| crystal | space group | theory | ΔH_f [eV atom⁻¹] |
|---|---|---|---|
| Lu4 P2 S3 | Cm | r²SCAN | -2.06 |
| CsMn2F6 | P41212 | r2SCAN+rVV10 | -3.02 |
| CaYFe2Ni2Ge2Si2 | P-4m2 | r²SCAN | -0.56 |
| CsFeO2 | Ima2 | HSE06 | -1.74 |